Computed values

PBEsol gives Sr3HfAl2O9 (P-3m1) an incompressibility of 161 GPa.

PET-OMAD-S (machine-learned potential) predicts that orthorhombic ordered In0.4Al0.6P0.8As0.2 (Imm2) has an incompressibility of 72 GPa.

MACE-MPA-0 (machine-learned potential) predicts that tetragonal Cr2Co (I4/mmm) has an incompressibility of 183 GPa.

MACE-MPA-0 (machine-learned potential) predicts that BaLaPd2P2 (P-3m1) has an incompressibility of 78 GPa.

r2SCAN predicts that Cs2RbTaS2Se2 (Fmm2) has an incompressibility of 15 GPa.

SOGGA predicts that cubic La6C2BiSb (Fm-3m) has an incompressibility of 69 GPa.

PBEsol gives Al4SnSiSe2 (I-4) an incompressibility of 56 GPa.

SevenNet-0 (machine-learned potential) predicts that trigonal Y9Al3SO2 (P-3m1) has an incompressibility of 73 GPa.

PET-OMat-S (machine-learned potential) predicts that monoclinic Ag7AuCuSn2 (Cm) has an incompressibility of 83 GPa.

r2SCAN gives orthorhombic Ti2NbCo (Cmmm) an incompressibility of 161 GPa.

MACE-MPA-0 (machine-learned potential) predicts that Nb4VGa3 (I4/mcm) has an incompressibility of 171 GPa.

PBEsol gives orthorhombic AgGa2AsSeS (C2221) an incompressibility of 65 GPa.

PET-OMAD-S (machine-learned potential) gives hexagonal Zr6TiBi2 (P-62m) an incompressibility of 93 GPa.

PET-OMat-S (machine-learned potential) gives Zr2Ti2CrN5 (I4mm) (remark: not the ground state) an incompressibility of 228 GPa.

SevenNet-l3i5 (machine-learned potential) predicts that monoclinic Zr2CoGe2 (C2/m) has an incompressibility of 142 GPa.

PET-OMAD-S (machine-learned potential) predicts that orthorhombic Sc5AsSe4 (Immm) has an incompressibility of 91 GPa.

MACE-MPA-0 (machine-learned potential) gives tetragonal ordered Hf0.5Ti0.5Au5Zn4 (I4/mmm) an incompressibility of 118 GPa.

PBEsol predicts that hexagonal Ti2PtCuAl2 (P-6m2) has an incompressibility of 152 GPa.

PET-OMAD-S (machine-learned potential) gives MgZn5S2Se4 (Cm) an incompressibility of 63 GPa.

PET-MAD-S 1.6 (machine-learned potential) predicts that tetragonal MgSc3Ir2 (P4/mmm) has an incompressibility of 73 GPa.

PET-MAD-S 1.6 (machine-learned potential) gives orthorhombic RaMg2S3 (Immm) an incompressibility of 57 GPa.

PBEsol predicts that hexagonal Hf2CSb (P63/mmc) has an incompressibility of 154 GPa.

r2SCAN predicts that trigonal Sn3P2Se6 (P-3) has an incompressibility of 35 GPa.

PET-OMat-S (machine-learned potential) gives Ba2Pt2Au2BiAsSb2 (Pm) an incompressibility of 68 GPa.